First-principles data

At the DFT-r2SCAN level, the fluorite-type Al$_{2}$Cu(111) surface (Fm-3m, #225) (t$_{film}$ = 16.5 Å) shows a surface energy γ of 1.40 J m⁻².
At the DFT-PBEsol level, the (010) surface of Al5P3As2 (Imm2) (9.8 Å film) shows a surface energy γ of 0.84 J m⁻².
At the DFT-PBEsol level, the point defect V$_\text{Ga}^{0}$ in In$_{2}$GaP$_{3}$ (P3m1, #156) (24-atom supercell, referenced to the pure elements) (remark: doubtful) shows a formation enthalpy of 4.00 eV.
At the r2SCAN+D3(BJ) level, a 2D sheet of Bi$_{2}$InSbTe$_{6}$ (Cm, #8) (number of layers: 1) shows a formation energy from the elements of -0.19 eV per atom.